Simulation summary

a regular Si-Si bond with added H and Cl near the interface of nitrided SiO2 on Si(001) (distance from interface 1 into the Si: 1.2 Å) was studied in DFT-HSE06 (remark: one site in one model; not checked against measurements), where its binding energy (positive if bound) relative to a free H atom and a free Cl atom (charge 0 before and after) equals 4.42 eV, its binding energy (positive if bound) relative to a free H atom and a free Cl atom (Fermi level at the VBM of Si) equals 4.42 eV, its binding energy (positive if bound) relative to a free H atom and a free Cl atom (Fermi level at mid-gap of Si) equals 4.42 eV and its binding energy (positive if bound) relative to a free H atom and a free Cl atom (Fermi level at the CBM of Si) equals 4.42 eV.